Calculated properties

compound; space group; system; functional; remark; uniaxial stress, positive in tension [GPa]
Mo3Co4Ni5; P4/mmm; -1.5% uniaxial strain along [110]; EAM (force field); doubtful; -0.274
HfO2 (hafnium dioxide); P4_2/nmc; ε = +1.6% along [110], all other strain components zero; r²SCAN; -; 8.073
cubic Laves phase NbCo2; -; [111] axis strained uniaxially by -3.6%; r²SCAN; -; -14.53
C10H18Br2N4S2Sn; P-1; [010] axis strained uniaxially by -2.4%; rVV10; -; -0.603